DFT results

1. ZrRhZn in Cmcm, (001) surface, ending in half a plane of Zn over ZrRh: DFT (r2SCAN) average surface stress (fxx + fyy)/2 (positive in tension) 1.6 N/m
2. cubic indium(III) oxide, complex of Si at the In position and an O-site vacancy: DFT (r2SCAN) minimum energy found with respect to the nearest pair for charge +3 and defect–defect distance 3.83 Å 1.36 eV, minimum energy found with respect to the nearest pair for charge +3 and defect–defect distance 4.03 Å 1.38 eV, minimum energy found with respect to the nearest pair for charge +3 and defect–defect distance 4.28 Å 1.20 eV, minimum energy found with respect to the nearest pair for charge +3 and defect–defect distance 4.3 Å 1.17 eV, minimum energy found with respect to the nearest pair for charge +3 and defect–defect distance 4.31 Å 1.47 eV, minimum energy found with respect to the nearest pair for charge +3 and defect–defect distance 4.34 Å 1.15 eV
3. barium metasilicate in P2_12_12_1, orthorhombic, O-site vacancy, 4a (0.24, 0.08, 0.9): r2SCAN with HSE06 band edges (remark: further charges may be stable) photoluminescence linewidth at 300 K for recombination of a conduction-band electron with the defect in charge state +1 0.81 eV
4. 4H-silicon carbide, W at the Si position, 2a (0, 0, 0): r2SCAN with HSE06 band edges emission FWHM at 300 K for hole capture in charge state 0 0.43 eV
5. ordered Mg0.75Zn0.25O(001) surface in P4/mmm, tetragonal, ZnO termination above MgO, from the bulk band edges: hybrid DFT (HSE06) ionisation energy 5.95 eV
6. α-cristobalite germania in P4_12_12, tetragonal, Sb at the Ge position: r2SCAN with HSE06 band edges (+/0) defect level above the top of the valence band 3.59 eV, donor ionization energy (+/0) 1.86 eV, acceptor ionization energy (0/-) 3.75 eV, (0/-) defect level below the bottom of the conduction band 1.70 eV
7. Zr3S(001) surface in Cmcm, orthorhombic, ZrS termination above Zr: DFT (r2SCAN) electron work function 3.14 eV
8. α-quartz SiO2 in P3221, C on Si's site next to interstitial Cu: PBE0 (remark: the host may rearrange around C_Si–Cu_i(-1); C_Si–Cu_i can rearrange into a lower defect; the host may rearrange around Cu_i(-1)) pair binding energy (C_Si⁰ + Cu_i⁻ -> (C_Si-Cu_i)⁻, positive if bound) 1.85 eV
9. MgV4O10·4H2O(010) surface in P-1, triclinic, O termination above O and H, from the bulk band edges: hybrid DFT (HSE06) conduction band minimum below the vacuum level 3.84 eV
10. Mo(S0.8835Te0.1165)2 in P6_3/mmc, hexagonal, random alloy: r2SCAN+rVV10 E_f -0.90 eV/atom
11. CuMnO2 in C2/m, (31-1) surface, ending in CuMnO2 over CuMnO2, from the bulk band edges: hybrid DFT (HSE06) conduction band minimum below the vacuum level 3.32 eV
12. MgPt5As in P4/mmm, (100) surface, ending in Pt3As over MgPt2: DFT (r2SCAN) electron work function 5.23 eV
13. L12 YPd3(100) surface, 2 Pd termination above YPd: DFT (r2SCAN) electron work function 4.82 eV
14. Bi12SnO20 in I23, cubic, Mn at the Sn position: r2SCAN with HSE06 band edges (remark: Its formation energy is below zero at every Fermi level, so either the crystal takes up this defect in bulk, or a competing phase that would limit it isn't listed) emission FWHM at 300 K for hole capture in charge state -2 0.64 eV
15. ordered Hf0.5Zr0.5O2 in Pc, monoclinic, complex of Al at the Hf position and La at the Hf position, alloy with ordered site occupancy: hybrid DFT (HSE06) (remark: shallow levels aren't counted) most negative stable charge state -2 e
16. PbSnTe2(01-18) surface in R3m, rhombohedral, Pb termination above Te, from the bulk band edges: r2SCAN+rVV10 conduction band minimum below the vacuum level 3.71 eV
17. CaYCuS3(011) surface in Cmcm, orthorhombic, Cu termination above S: DFT (r2SCAN) outward displacement of the outermost Cu atoms relative to the slab centre -0.22 angstrom
18. LaNi4Sn(110) surface in Cmmm, orthorhombic, Ni termination above NiSn: DFT (r2SCAN) electron work function 4.51 eV
19. potassium phthalimide in P2_1/c, monoclinic: r2SCAN+rVV10 energy of exfoliation 11.5 meV Å⁻², exfoliation energy 10 meV/atom, monolayer ionization energy 5.32 eV, electron affinity EEA of the free-standing monolayer 2.25 eV
20. SrCa4P8 in C2/m, monoclinic, C at the P position, Wyckoff site 4i, x = 0.45, y = 0, z = 0.34: hybrid DFT (HSE06) (3+/+) defect level above the top of the valence band 0.28 eV, (3+/+) defect level below the bottom of the conduction band 1.59 eV, (+/0) defect level above the top of the valence band 0.41 eV, donor ionization energy (+/0) 1.46 eV, acceptor ionization energy (0/-) 0.70 eV, (0/-) defect level below the bottom of the conduction band 1.17 eV
21. Y3ScO6 in Ia-3, Y migration by the vacancy mechanism, charge: 3, path: the easiest: r2SCAN on a learned potential's paths activation energy for migration solely on the moving element's own sublattice 2.23 eV
22. CaFeGaO4(110) surface in Cmcm, orthorhombic, a half-occupied layer of Ca termination above 2 O: r2SCAN+U E − E_VBM of occupied surface states 0.15 eV, average surface stress (fxx + fyy)/2 (positive in tension) -0.5 N/m
23. Ba8Bi4O17 in P1, triclinic: DFT (r2SCAN) computed minimum vertical gap between the valence and conduction bands 1.69 eV, computed band gap in the presence of spin-orbit coupling 1.12 eV
24. Mn3GeC(101) surface in I4/mcm, tetragonal, a half-occupied layer of C termination above Mn: DFT (r2SCAN) surface energy per unit area 1.78 J/m²
25. zinc oxide, complex of In at the Zn position and Sn at the Zn position: hybrid DFT (HSE06) pair binding energy (In_Zn⁺ + Sn_Zn²⁺ -> (In_Zn-Sn_Zn)³⁺, positive if bound) -0.87 eV, pair binding energy (In_Zn⁺ + Sn_Zn⁺ -> (In_Zn-Sn_Zn)²⁺, positive if bound) -0.50 eV, pair binding energy (In_Zn⁺ + Sn_Zn⁺ + e⁻ -> (In_Zn-Sn_Zn)⁺, positive if bound) 0.07 eV
26. Li6NBr3 in Ibca, orthorhombic, N-site vacancy, 8b position, fractional coordinates 0.25, 0.25, 0.25: r2SCAN with HSE06 band edges (remark: further charges may be stable) zero-phonon transition energy for electron capture by the q = +3 defect 2.42 eV, lattice reorganization energy λ (e⁻ capture, initial q = +3) 1.57 eV, PL peak position for radiative electron capture by the +3 charge state 0.85 eV, photoluminescence linewidth at 300 K for recombination of a conduction-band electron with the defect in charge state +3 0.68 eV
27. α-aluminium fluoride in R-3c, rhombohedral, Ta interstitial defect, at the allowed chemical potentials that minimize its formation energy: r2SCAN with HSE06 band edges defect formation energy ΔHD,q (q = +4, EF = EV) -12.36 eV, defect formation energy ΔHD,q (q = +3, EF = EV) -9.18 eV, defect formation energy ΔHD,q (q = +2, EF = EV) -4.39 eV, defect formation energy ΔHD,q (q = 0, EF = EV) 9.94 eV, defect formation energy ΔHD,q (q = -1, EF = EV) 19.19 eV, defect formation energy ΔHD,q (q = -2, EF = EV) 28.57 eV
28. Ca3Au(001) surface in Pnma, orthorhombic, Au termination above Ca: DFT (r2SCAN) electron work function 2.95 eV
29. beta-gallium(III) oxide, complex of Al at the Ga position and N at the O position: DFT (r2SCAN) (remark: Al_Ga–N_O(+5) may not be converged; Al_Ga–N_O(+4) has rearranged away from the named sites; the host may rearrange around Al_Ga–N_O(+4); the host may rearrange around Al_Ga–N_O(+5)) (5+/4+) defect level above the top of the valence band -0.36 eV
30. magnesium oxide, Sb hopping between interstitial positions, -1 charge state: DFT (r2SCAN) Em (3D) 0.80 eV
31. CoC8O4F4·4H2O in P-1, (101) surface, ending in H (out of OH) over O (out of OH) and H, from the bulk band edges: r2SCAN+U+rVV10 ionisation energy 6.03 eV
32. CaMoB3 in P2_1/m, monoclinic, neutral B-site vacancy, 2e site (0.57, 0.25, 0.03), under B-rich conditions: DFT (r2SCAN) formation energy without structural relaxation 3.15 eV, change in total magnetization 0.0 μB